{"formula": "orthorhombic LaY₂Pt₂AgIn₃", "sg": "Amm2, orthorhombic", "xc": "r²SCAN", "unscreened free-electron (Drude) plasma energy [eV]": 3.57, "lowest bare plasma energy over all polarisations [eV]": 2.45, "lowest plasmon energy [eV]": 12.06, "−ε1/ε2 at 633 nm": 0.14, "absorptance averaged over the solar spectrum in the opaque limit [%]": 43, "visible light transmittance of a 10 nm film [%]": 27}
{"formula": "BaPdSi", "sg": "P21/c", "xc": "r²SCAN", "unscreened free-electron (Drude) plasma energy [eV]": 2.24, "lowest bare plasma energy over all polarisations [eV]": 1.72, "lowest plasmon energy [eV]": 10.79, "−ε1/ε2 at 633 nm": 0.09, "absorptance averaged over the solar spectrum in the opaque limit [%]": 51, "visible light transmittance of a 10 nm film [%]": 40}
{"formula": "tetragonal BaMg₂AgGa", "sg": "I4mm, tetragonal", "xc": "r²SCAN", "unscreened free-electron (Drude) plasma energy [eV]": 3.68, "lowest bare plasma energy over all polarisations [eV]": 3.31, "lowest plasmon energy [eV]": 9.62, "−ε1/ε2 at 633 nm": 0.41, "absorptance averaged over the solar spectrum in the opaque limit [%]": 36, "visible light transmittance of a 10 nm film [%]": 25}
{"formula": "rhombohedral Ir₃AuBi₈", "sg": "R3̄, rhombohedral", "xc": "r2SCAN+rVV10", "unscreened free-electron (Drude) plasma energy [eV]": 2.91, "lowest bare plasma energy over all polarisations [eV]": 2.83, "lowest plasmon energy [eV]": 15.75, "absorptance averaged over the solar spectrum in the opaque limit [%]": 40, "visible light transmittance of a 10 nm film [%]": 15, "hyperbolic bandwidth [eV]": 0.00}
{"formula": "CuAl", "sg": "P4/nmm", "xc": "r²SCAN", "unscreened free-electron (Drude) plasma energy [eV]": 7.16, "lowest bare plasma energy over all polarisations [eV]": 5.97, "lowest plasmon energy [eV]": 15.66, "−ε1/ε2 at 633 nm": 0.51, "absorptance averaged over the solar spectrum in the opaque limit [%]": 29, "visible light transmittance of a 10 nm film [%]": 15}
{"formula": "trigonal Zn₄Ga₂Al₃", "sg": "P3m1, trigonal", "xc": "r²SCAN", "unscreened free-electron (Drude) plasma energy [eV]": 9.69, "lowest bare plasma energy over all polarisations [eV]": 9.56, "lowest plasmon energy [eV]": 13.92, "−ε1/ε2 at 633 nm": 3.7, "absorptance averaged over the solar spectrum in the opaque limit [%]": 7, "visible light transmittance of a 10 nm film [%]": 10}
{"formula": "cubic Ba₂B₁₂H₁₂", "sg": "Fm3̄, cubic", "xc": "r²SCAN", "unscreened free-electron (Drude) plasma energy [eV]": 1.38, "lowest plasmon energy [eV]": 1.80, "above-plasmon transparency window width [eV]": 0.12, "absorptance averaged over the solar spectrum in the opaque limit [%]": 74, "visible light transmittance of a 10 nm film [%]": 85, "mean imaginary part of the interband dielectric function from 800 to 2500 nm": 8.5}
{"formula": "MgPd6In8", "sg": "R-3", "xc": "r²SCAN", "unscreened free-electron (Drude) plasma energy [eV]": 5.24, "lowest bare plasma energy over all polarisations [eV]": 4.74, "lowest plasmon energy [eV]": 12.12, "−ε1/ε2 at 633 nm": 0.06, "absorptance averaged over the solar spectrum in the opaque limit [%]": 38, "visible light transmittance of a 10 nm film [%]": 24}
{"formula": "monoclinic KRhHfS₃", "sg": "P2₁/m, monoclinic", "xc": "r²SCAN", "unscreened free-electron (Drude) plasma energy [eV]": 1.90, "lowest bare plasma energy over all polarisations [eV]": 0.24, "lowest plasmon energy [eV]": 1.76, "interband threshold energy Eib [eV]": 0.44, "above-plasmon transparency window width [eV]": 0.00, "absorptance averaged over the solar spectrum in the opaque limit [%]": 70}
{"formula": "orthorhombic HfTiIr", "sg": "Imma, orthorhombic", "xc": "r²SCAN", "unscreened free-electron (Drude) plasma energy [eV]": 3.59, "lowest bare plasma energy over all polarisations [eV]": 3.20, "lowest plasmon energy [eV]": 15.77, "absorptance averaged over the solar spectrum in the opaque limit [%]": 43, "visible light transmittance of a 10 nm film [%]": 22, "hyperbolic bandwidth [eV]": 0.00}
{"formula": "NaTl-type LiIn", "xc": "r²SCAN", "unscreened free-electron (Drude) plasma energy [eV]": 2.83, "lowest plasmon energy [eV]": 11.49, "absorptance averaged over the solar spectrum in the opaque limit [%]": 41, "visible light transmittance of a 10 nm film [%]": 11, "mean imaginary part of the interband dielectric function from 800 to 2500 nm": 27}
{"formula": "rhombohedral Mg₄NiRh₃", "sg": "R3̄m, rhombohedral", "xc": "r²SCAN", "unscreened free-electron (Drude) plasma energy [eV]": 6.06, "lowest plasmon energy [eV]": 15.61, "−ε1/ε2 at 633 nm": 0.48, "absorptance averaged over the solar spectrum in the opaque limit [%]": 34, "visible light transmittance of a 10 nm film [%]": 29, "hyperbolic bandwidth [eV]": 0.00}
{"formula": "Ag5GaTe6", "sg": "C2/m", "xc": "r2SCAN+rVV10", "unscreened free-electron (Drude) plasma energy [eV]": 3.71, "lowest bare plasma energy over all polarisations [eV]": 3.41, "lowest plasmon energy [eV]": 15.00, "−ε1/ε2 at 633 nm": 0.38, "absorptance averaged over the solar spectrum in the opaque limit [%]": 39, "visible light transmittance of a 10 nm film [%]": 48}
{"formula": "tetragonal RbAu₄In₂", "sg": "I4/mcm, tetragonal", "xc": "r²SCAN", "unscreened free-electron (Drude) plasma energy [eV]": 4.86, "lowest bare plasma energy over all polarisations [eV]": 3.92, "lowest plasmon energy [eV]": 8.69, "−ε1/ε2 at 633 nm": 0.28, "absorptance averaged over the solar spectrum in the opaque limit [%]": 33, "visible light transmittance of a 10 nm film [%]": 35}
{"formula": "orthorhombic Mg₅Pt₆Ga", "sg": "Immm, orthorhombic", "xc": "r²SCAN", "unscreened free-electron (Drude) plasma energy [eV]": 6.49, "lowest bare plasma energy over all polarisations [eV]": 5.29, "lowest plasmon energy [eV]": 17.02, "−ε1/ε2 at 633 nm": 0.44, "absorptance averaged over the solar spectrum in the opaque limit [%]": 33, "visible light transmittance of a 10 nm film [%]": 28}
{"formula": "Ag12TeO7", "sg": "R-3", "xc": "r²SCAN", "unscreened free-electron (Drude) plasma energy [eV]": 2.05, "absorptance averaged over the solar spectrum in the opaque limit [%]": 68, "visible light transmittance of a 10 nm film [%]": 52, "hyperbolic bandwidth [eV]": 0.00, "mean imaginary part of the interband dielectric function from 800 to 2500 nm": 10}